Calculated properties

When KNaSn7 [P3m1] (on the lattice of KNaPb7) is calculated with r²SCAN+SOC, the density of states within about 0.2 eV of the Fermi level is 0.494 states/eV per atom.
When Cu3Au-type Cu$_{3}$Pt is calculated with revPBE, the density of states within about 0.2 eV of the Fermi level is 0.454 states/eV per atom.
We ran r2SCAN meta-GGA on SnMgAu$_{2}$La$_{2}$ [#156] and found that its density of states within about 0.2 eV of the Fermi level is 0.712 states/eV per atom.
When P4S3Se3 [Cm] (-2.4% biaxial strain in the (001) plane) is calculated with RPBE+D3 (remark: doubtful), the density of states within about 0.2 eV of the Fermi level is 0.068 states/eV per atom.
When SiC [#51] is calculated with DFT-LDA, the density of states within about 0.2 eV of the Fermi level is 0.148 states/eV per atom.
We ran DFT (PBE) on Fe [#225] (remark: doubtful) and found that its density of states within about 0.2 eV of the Fermi level is 1.608 states/eV per atom, its mean Fermi velocity is 3.759 10⁵ m/s, its shear modulus (Hill average) is 172.0 GPa, its Young's modulus (Hill average) is 429.4 GPa, its elastic constant C11 is 422.4 GPa and its elastic constant C12 is 215.8 GPa. Experimentally, Fe (Im-3m) has a Young's modulus of 210 GPa (welded). Experimentally, Fe (α bcc, Im-3m) has a shear modulus of 82 GPa.
We ran PBE+D3(BJ) on WVS2Se2 [P-6m2, hexagonal] and found that its density of states within about 0.2 eV of the Fermi level is 0.423 states/eV per atom, its spin polarisation near the Fermi level is -43.50 % and its largest spin moment on one atom is 0.669 μB.
When A15 V$_{3}$Ge is calculated with TPSS, the density of states within about 0.2 eV of the Fermi level is 1.522 states/eV per atom.
When Ag3BO3 [R32] (+2.4% uniaxial strain along [0001]) is calculated with r2SCAN meta-GGA (remark: doubtful: the average over energy may be far from the value at the Fermi level itself, and can even change the other way), the density of states within about 0.2 eV of the Fermi level is 0.218 states/eV per atom.
We ran DFT (PBE) on MoTiSi$_{2}$ [#25] and found that its density of states within about 0.2 eV of the Fermi level is 0.470 states/eV per atom and its mean Fermi velocity is 5.115 10⁵ m/s.
When MgLu2Al [Fm-3m] is calculated with PW91, the density of states within about 0.2 eV of the Fermi level is 0.591 states/eV per atom and the mean Fermi velocity is 4.064 10⁵ m/s.
We ran DFT (PBEsol) on Sn$_{2}$In$_{2}$Ag [#139] (+2% strain applied along the [110] axis) and found that its density of states within about 0.2 eV of the Fermi level is 0.432 states/eV per atom and its uniaxial stress, positive in tension is 0.786 GPa.